compound; symmetry; case; method; remark; uniaxial stress, positive in tension [GPa]
tetragonal Co2PdPt5; I4/mmm; uniaxial [001] strain of +2.4%, laterally clamped; MACE-MPA-0 (machine-learned potential); -; 6.999
In4N3As; P3m1; -3.6% uniaxial strain along [0001]; DFT (r2SCAN); -; -4.740
trigonal CsYHgF6; P312; uniaxial strain ∥ [0001]: -1%; TM; -; -0.082
SnSiO4; I-4; -3.6% uniaxial strain along [100]; hybrid DFT (HSE06); doubtful: the run may have ended in a false, metastable or unconverged electronic or spin state; -1.576